First-principles data

Formula & System & Theory & Remark & Residual energy change ΔE (relaxed slab and departed species at rest minus unperturbed slab and free projectile) [eV] \\
\hline
bare Si0.5Ge0.5(100), with buckled dimers (p(2×2)) & one impact of a neutral 50 eV Ar atom, incident at 55° from the normal, on a line that passes 0.66 Å from Si 3.0 Å below the top and 1.91 Å from Si 1.8 Å below the top, slab at 0 K & r2SCAN+rVV10 on r2SCAN geometries & not checked against measurements; not converged with the k-mesh; one trajectory, not a mean & 8.27 \\
Si(100)-(2×1) surface with all dimers doubly occupied by F (one per dimer atom) & one impact of a neutral 75 eV Ar atom, at normal incidence, aiming point 0.1 Å from the highest-lying atom (F), impact line 0.11 Å from F 1.5 Å higher than the top and 0.60 Å from Si at the top, slab temperature 0 K & RPBE on r2SCAN geometries & not checked against measurements; an atom ended towards the impact's periodic image; the slab is thin for this impact; not converged with the k-mesh; one trajectory, not a mean & 16.15 \\
monoclinic-phase HfO$_{2}$($\bar{1}$11) without adsorbates & one impact of a neutral 50 eV Ar atom, incident at 75° from the normal, on a line that passes 0.52 Å from O at the top and 1.84 Å from Hf 0.9 Å below the top, slab at 0 K & r2SCAN & not checked against measurements; one trajectory, not a mean; too near zero to tell its sign & -0.01 \\
pristine W(100) & one impact of a neutral 15 eV He atom, incidence along the surface normal, lateral distance 1.16 Å to one W at the top and 1.63 Å to another W at the top, slab temperature 0 K & RPBE on r2SCAN geometries & not checked against measurements; one trajectory, not a mean; too near zero to tell its sign & -0.09 \\